Computed values

1. monoclinic ordered GaSe0.5S0.5 (#8), atomically thin sheet, number of layers: 2: TASK calculated band-gap energy 2.85 eV
2. rhombohedral ordered Cd0.6Zn0.4Se0.2Te0.8 (#160), (11-20) face, 6.6 Å thick: HSE06 hybrid DFT calculated band-gap energy 2.32 eV
3. tetragonal Sc5Bi4Te (#87), (100) face, 9.3 Å thick: r²SCAN+SOC calculated band-gap energy 0.00 eV
4. orthorhombic YSnSi (#43): r2SCAN meta-GGA calculated band-gap energy 0.00 eV
5. Y2CuAs2, (11-20)-cut slab, around 8 Å in thickness, indices relative to the ordered structure's axes, outermost Cu exchanged for Ag: N12 calculated band-gap energy 0.00 eV
6. rhombohedral Ti3AgTe6 (#148), (11-20) face, 13.1 Å thick: HSE06 hybrid DFT calculated band-gap energy 0.00 eV
7. monoclinic RbBS3 (#14), (001) face, 5.6 Å thick: HISS calculated band-gap energy 3.83 eV
8. tetragonal ZrTiNbN3 (#107), (110) face, 4.4 Å thick: DFT (PBEsol) calculated band-gap energy 0.00 eV
9. tetragonal Mg5Sc3 (#139), (100) face, 7.5 Å thick: DFT (PBEsol) calculated band-gap energy 0.00 eV
10. orthorhombic Mg5Rh6Cu (#71), (001) face, 19.4 Å thick: HSE12 calculated band-gap energy 0.00 eV
11. orthorhombic WPt5 (#65), (100) face, 7.8 Å thick: HISS calculated band-gap energy 0.00 eV
12. tetragonal MnFe2CoNi2 (#123): SOGGA calculated band-gap energy 0.00 eV